Computed values

compound & symmetry & system & theory & remark & result \\
\hline
NbNaO2 & P63/mmc & - & r2SCANh & - & net spin moment 0.0 μB per atom \\
Nb3Be2Si2 & Immm & spin-orbit: if heavy & r2SCAN & - & ρ(300 K) for 8 nm × 8 nm wire (r2SCAN, SOC-corrected where applicable) 33.8 μΩ·cm \\
VSc3N4 & P63/mmc & - & r2SCAN & - & maximum on-site magnetic moment 0.70 μB; saturation magnetic polarisation Js 0.00 T; energy by which FM order is favored over the best competing order -20 meV per magnetic atom \\
In2ZnCsP3 & Ama2 & temperature: 300 & HSE06 & - & highest principal lattice thermal conductivity at 300 K from the Peierls–Boltzmann equation with the HSE06 hybrid functional 2.57 W m⁻¹ K⁻¹; HSE06-BTE average κ_lat at 300 K with no isotope scattering 2.24 W m⁻¹ K⁻¹; HSE06 four-phonon scattering fraction for heat-carrying modes at 300 K 16 %; phonon mean free path at 50% cumulative lattice thermal conductivity at 300 K (BTE, HSE06) 18.9 nm; lattice thermal conductivity along the a axis at 300 K from the Boltzmann transport equation with HSE06 2.57 W m⁻¹ K⁻¹; lattice thermal conductivity along the b axis at 300 K from the Boltzmann transport equation with HSE06 2.02 W m⁻¹ K⁻¹ \\
HfCuSi & Pnma & (112) surface & PBEsol & - & surface energy per unit area 2.1 J m-2 \\
TiSi3C4 & P3m1 & - & Meep, on r2SCAN with the gap of HSE06 & - & flat-lens zone efficiency η under 532 nm illumination 23 % \\
Ba2Si3Te2O12 & Fdd2 & (111) surface plane & r2SCAN & may be polar & surface energy per unit area 0.8 J m-2 \\
HgCd3Sb3As2P3 & P21 & - & HSE06 & - & calculated VBM–CBM gap 1.4 eV \\